{"formula": "Cd2Zn3S4Se", "sg": "Imm2", "xc": "rev-vdW-DF2", "volume per atom [Å3/atom]": 22.9}
{"formula": "TaAu", "sg": "#123", "xc": "HSE06 hybrid DFT", "volume per atom [Å3/atom]": 17.3}